Task: estimate the GGA-PBEsol result for monoclinic IrCuAl₄ (space group C2/m).
Answer: volume 14.0 Å³ per atom

Task: estimate the GAM result for trigonal In₅Al₃P₅As₃ (space group P3m1).
Answer: volume 25.4 Å³ per atom